Simulation summary

Crystal	System	Theory	Remark	Infrared intensity lost (per cell, as that of one line of the same height) [km/mol]
α-cristobalite SiO2(101) surface with 4.9 single silanol groups per nm²	loss peak (mostly the umbrella of CH3 bonded to Si) in the infrared difference spectrum (after less before, reacting groups only, field normal to the surface, 20 cm-1 line width) of the step O-SiMe3* + InMe3 → O-InMe2* + SiMe4 (earlier: SiMe3(NMe2) binds at O-H and loses NMe2 as HNMe2), 1.6 nm² per periodic cell	r²SCAN+rVV10	not checked against measurements; the product may have lower forms	15